Simulation summary

Formula, Space group, System, Method, Remark, Isotropic hfcc a(³¹P) [MHz], ³¹P anisotropic hyperfine coupling constant b (A∥ = a + 2b) [MHz]
sinoite (disilicon dinitride oxide), -, "P substituting for Si, charge -2, spin 1/2, about C1 symmetry, nucleus: P with 1 O at 1.63 Å and 1 N at 1.76 Å, part of the defect and with the most spin", PBEsol on HSE06 geometries, this charge is never the stable one; the isotropic part lacks core polarization; in a test radical the isotropic part was over 25% off the all-electron value, 202, 275
β-silicon nitride, -, "O substituting for N adjacent to P substituting for Si, charge +1, spin 1/2, on the N site with 3 Si at a mean 1.73 Å, about Cs symmetry, nucleus: P with 3 N at 1.65 to 1.66 Å, part of the defect and with the most spin", PBEsol on HSE06 geometries, this charge is never the stable one; the isotropic part lacks core polarization; in a test radical the isotropic part was over 25% off the all-electron value, 1968, 154
alpha-quartz silicon dioxide, -, "N substituting for O adjacent to P substituting for Si, charge +1, spin 1/2, about C1 symmetry, nucleus: P with 3 O at 1.53 Å and 1 N at 1.62 Å, part of the defect, 1.62 Å from the atom with the most spin", PBEsol on HSE06 geometries, the isotropic part lacks core polarization; in a test radical the isotropic part was over 25% off the all-electron value, -84.2, 2.04
zinc blende gallium(III) phosphide, -, "gallium–phosphorus divacancy, charge -3, spin 1/2, about Cs symmetry, nucleus: P with 4 Ga at 2.35 to 2.39 Å, 2.39 Å from the atom with the most spin, mean of 2 alike", r2SCAN on HSE06 geometries, the isotropic part lacks core polarization, 130, 14.8
ZB indium(III) phosphide, -, "vacant In site, charge -1, spin 1, about C2v symmetry, nucleus: P with 4 In at 2.56 to 2.57 Å, 4.08 Å from the atom with the most spin, mean of 2 alike", PBEsol on HSE06 geometries, "a lower, rearranged state exists; the ground state is unsure; the isotropic part lacks core polarization; in a test radical the isotropic part was over 25% off the all-electron value", 13.8, 8.65
wurtzite aluminum nitride, "P6_3mc, No. 186", "P substituting for Al, charge -1, spin 1/2, about Cs symmetry, nucleus: P with 2 N at 1.77 Å, part of the defect and with the most spin", HSE06, this charge is never the stable one; the isotropic part lacks core polarization, 492, 225
zinc-blende SiGe, F-43m, "P on Ge's site next to a vacancy of Si, an ordered alloy, charge 0, spin 1/2, about Cs symmetry, nucleus: P with 3 Si at 2.30 Å, part of the defect, 3.86 Å from the atom with the most spin", r2SCAN on HSE06 geometries, the isotropic part lacks core polarization, 24.5, 1.83
4H-SiC, P63mc, "P on Si's site next to a vacancy of Si, 4H polytype, charge -2, spin 1/2, on the hexagonal site of Si and the quasi-cubic site of Si, about C1 symmetry, nucleus: P with 4 C at 1.70 to 1.85 Å, part of the defect, 3.73 Å from the atom with the most spin", r2SCAN on HSE06 geometries, the isotropic part lacks core polarization, -3.88, 0.52